Calculated properties

GGA-PBEsol gives Zr10Ti2PdIn3 [Pmm2] (far pair) a DOS near EF (about ±0.4 eV) of 1.081 states/eV per atom and an E_int of the pair (< 0 for attraction) of -0.081 eV.
LDA gives CuGe₂P₃ [Imm2, orthorhombic] a DOS near EF (about ±0.4 eV) of 0.117 states/eV per atom.
GGA-PBEsol gives V_Mg[0] in EuMg₂Sb₂ [P3̄m1, trigonal] (30 atoms/cell) a DOS near EF (about ±0.4 eV) of 1.640 states/eV per atom, a DOS spin polarization near EF of 94.77 %, a cell spin magnetic moment of 40.07 μB and a maximum local spin moment of 6.761 μB.
HSE12 gives Pt substituting for Fe (next to 4 Fe and 4 Ga) in Fe3Co3Ga2 [Pmmm] (16.7% Pt) a DOS near EF (about ±0.4 eV) of 0.211 states/eV per atom, a DOS spin polarization near EF of 10.62 %, a cell spin magnetic moment of 25.08 μB and a maximum local spin moment of 3.389 μB.
GGA-PBEsol gives LaYb₃S₆ [P2₁/m, monoclinic] a DOS near EF (about ±0.4 eV) of 3.483 states/eV per atom.
r2SCAN+SOC gives MgLaZn₂In [I4̄m2, tetragonal] a DOS near EF (about ±0.4 eV) of 0.497 states/eV per atom.
r2SCAN+rVV10 predicts that As_Si in Heusler MnCo₂Si (substituted fraction x = 1/8) has a DOS near EF (about ±0.4 eV) of 0.287 states/eV per atom, a DOS spin polarization near EF of 89.22 %, a cell spin magnetic moment of 41 μB and a maximum local spin moment of 3.208 μB.
BEEF-vdW predicts that a neutral Co interstitial in SrCo4O8 [R-3m] (26-atom cell) has a DOS near EF (about ±0.4 eV) of 0.651 states/eV per atom, a DOS spin polarization near EF of -37.31 %, a cell spin magnetic moment of 4.989 μB and a maximum local spin moment of 2.313 μB.
r²SCAN gives Cd substituting for In in ZrPdIn2 [P4/mmm] (1 in 16) a DOS near EF (about ±0.4 eV) of 0.439 states/eV per atom.
LDA gives V_Te[0] (7-fold site) in Sc₇Ge₂Te₂ [Imm2, orthorhombic] (33 atoms/cell) a DOS near EF (about ±0.4 eV) of 1.103 states/eV per atom.
LDA gives Cd_In (site 1 of 2) in Au₁₃In₃ [P6̄m2, hexagonal] (substituted fraction x = 1/6) a DOS near EF (about ±0.4 eV) of 0.283 states/eV per atom.
WC gives ZrTa₃C₄ [I4/mmm, tetragonal] a DOS near EF (about ±0.4 eV) of 0.303 states/eV per atom.